Computed values

Q: What does DFT-HSE06 give for Mg on In's site in bixbyite In2O3 [Ia-3] (charge 0, spin 1/2, on the In site with 6 O at a mean 2.19 Å, about C2 symmetry, nucleus: In with 5 O at 2.12 to 2.21 Å, 2.51 Å from the atom with the most spin, mean of 2 alike) (remark: a lower, rearranged state exists; the isotropic part lacks core polarization)?
A: The isotropic ¹¹⁵In hyperfine coupling a is -142 MHz and the axial ¹¹⁵In hyperfine coupling b (A∥ = a + 2b) is 2.03 MHz.

Task: estimate the DFT-HSE06 result for a H interstitial defect next to a F interstitial defect in InGaZnO4 (indium gallium zinc oxide) [P2/m, #10] (Ga and Zn ordered in rows, charge +1, spin 1/2, about C1 symmetry, nucleus: In with 6 O at 2.15 to 2.26 Å, 3.16 Å from the atom with the most spin) (remark: a lower, rearranged state exists; the isotropic part lacks core polarization).
Answer: isotropic ¹¹⁵In hyperfine coupling a -11.9 MHz and axial ¹¹⁵In hyperfine coupling b (A∥ = a + 2b) -0.20 MHz